Simulation summary

crystal	space group	functional	ΔEf [eV per atom]
AgBaBr2I	C2/m, monoclinic	PBEsol	-1.48